First-principles data

HSE06 gives the complex formed by Al substituting for Y and Hf substituting for Y in C-type yttrium(III) oxide (charge 0, spin 1/2, on the Y site with 6 O at a mean 2.28 Å and the Y site with 6 O at a mean 2.28 Å, about C1 symmetry, nucleus: O with 4 Y at 2.23 to 2.31 Å, 4.09 Å from the atom with the most spin) an isotropic ¹⁷O hyperfine coupling a of -21.4 MHz, an axial ¹⁷O hyperfine coupling b (A∥ = a + 2b) of -4.15 MHz, a net spin on the atom (in its Voronoi cell) of 0.076 electrons, a net s spin on the atom (in its PAW sphere) of 0.002 electrons and a net p spin on the atom (in its PAW sphere) of 0.017 electrons.
DD-PBE0 on HSE06 geometries predicts that the complex formed by Sn substituting for Si and Zr substituting for Si in quartz (silicon dioxide) (P3$_2$21, trigonal) (charge +1, spin 1/2, about C1 symmetry, nucleus: O with 1 Sn at 2.01 Å and 1 Zr at 2.33 Å, with the most spin) has an isotropic ¹⁷O hyperfine coupling a of -55.8 MHz, an axial ¹⁷O hyperfine coupling b (A∥ = a + 2b) of -138 MHz, a quadrupole coupling eQVzz/h of ¹⁷O of -14.5 MHz and a net spin on the atom (in its Voronoi cell) of 0.968 electrons.